Calculated properties

TiZrTe₂P, atomically thin sheet by LDA (remark: doubtful: it includes the strain energy of another functional's geometry) -> mixing energy relative to isostructural Ti₂Te₂P and Zr₂Te₂P sheets 27.79 meV/atom